r2SCAN meta-GGA run on Ti2Mn3Si (P63/mmc), no spin finished: formation energy per atom = -0.3 eV/atom
r2SCAN+rVV10 run on Sn2Bi2Ge5Te10 (R3m) finished: formation energy per atom = -0.1 eV/atom
r2SCAN+rVV10 run on TiLi4S4 (P42/nmc) finished: formation energy per atom = -1.5 eV/atom
r2SCAN meta-GGA run on WCoB2 (Pnma) finished: formation energy per atom = -0.3 eV/atom
r2SCAN meta-GGA run on Zr3Ba2Li5N7 (R3m) finished: formation energy per atom = -1.1 eV/atom
r2SCAN+D4 run on NbTa2Br7 (I4/mmm) finished: formation energy per atom = -1.0 eV/atom
r2SCAN meta-GGA run on AlKH4 (I41/a) finished: formation energy per atom = -0.3 eV/atom [experiment: AlKH4 (Pnma): formation enthalpy = -183.7 kJ/mol (single crystal, 298 K)]
HSE06 hybrid DFT run on AgPbF6 (P-1) finished: formation energy per atom = -1.6 eV/atom
r2SCAN meta-GGA run on Fe8V2Nb2Y (P6/mmm) finished: formation energy per atom = 0.0 eV/atom
r2SCAN+rVV10 run on Hg3NaO3I (R-3) finished: formation energy per atom = -0.6 eV/atom
r2SCAN meta-GGA run on BeCO3 (Pna21) finished: formation energy per atom = -2.0 eV/atom [experiment: BeCO3 (phase not stated): formation enthalpy = -245 kcal/mol (298.15 K)]
r2SCAN meta-GGA run on V2LiH4 (C2/m), NSP calculation finished: formation energy per atom = -0.2 eV/atom
r2SCAN meta-GGA run on NaZnGa (Cmcm) finished: formation energy per atom = -0.1 eV/atom
r2SCAN meta-GGA run on Mn3B10 (C2/m), NSP calculation finished: formation energy per atom = -0.2 eV/atom
r2SCAN+rVV10 run on B5PSe2S2 (P3m1) finished: formation energy per atom = -0.3 eV/atom
r2SCAN meta-GGA run on AgNO3 (Pnma) finished: formation energy per atom = -0.3 eV/atom [experiment: AgNO3 (Pbca): formation enthalpy = -123.1 kJ/mol (298 K)]